Computed values

* Ru2Rh3Pt4 [C2/m], (100) surface, 10.9 Å film: optB88-vdW electronic density of states near the Fermi level (within about 0.2 eV) 1.507 states/eV per atom
* cubic Na(111) slab [Im3̄m], 9.6 Å thick film: DFT-HSE06 electronic density of states near the Fermi level (within about 0.2 eV) 0.483 states/eV per atom